amorphous InGaZnO4 of low density (4.75 g/cm³), O atom (neighbours Ga at 1.85 Å (which has 4 O), In at 2.11 Å (5 O), In at 2.12 Å (6 O)), defect-free, quenched sample 8, 1 eV broadening, energy scale calibrated to ZnO's measured peak by r2SCAN with half a core hole (remark: such values missed their lab check; a learned potential made the glass) -> oxygen K-edge photoabsorption onset (defined by σ reaching 0.25 Mb) 531.69 eV, O K-edge XAS intensity-weighted average energy (IWAE, 528–548 eV) 538.77 eV, oxygen K-edge absorption peak energy (1st of 2 peaks) 533.5 eV, energy position of oxygen K-edge XANES peak 2 of 2 536.6 eV
amorphous GaZnO_x (Ga/Zn = 2/1), O atom (of a hydroxyl; neighbours Ga at 1.92 Å (which has 4 O), Zn at 2.01 Å (4 O), Zn at 2.18 Å (4 O); H at 0.985 Å; 0.98 Å from the defect) at interstitial H (charge +1; as a hydroxyl; nearest metals Ga at 2.4 Å, Zn at 2.5 Å, Ga at 2.7 Å, Ga at 2.8 Å and Zn at 2.8 Å), 1 eV broadening, energies calibrated against the measured ZnO peak by r2SCAN with a full core hole (remark: such values missed their lab check; a learned potential made the glass) -> oxygen K-edge photoabsorption onset (defined by σ reaching 0.25 Mb) 534.38 eV, O K-edge XAS intensity-weighted average energy (IWAE, 528–548 eV) 539.74 eV, oxygen K-shell absorption peak energy Ep (only peak) 537.8 eV